First-principles data

ordered YAl0.5Ga1.5N3 (space group P1, #1)
functional: r2SCAN+rVV10
remark: doubtful: it includes the strain energy of another functional's geometry
mixing energy relative to YAl2N3 and YGa2N3 in the Cmc21 structure: 0.969 meV atom⁻¹

YAlGaN3 (space group Cc)
functional: r2SCAN+rVV10
remark: doubtful: it includes the strain energy of another functional's geometry
mixing energy relative to YAl2N3 and YGa2N3 in the Cmc21 structure: 0.632 meV atom⁻¹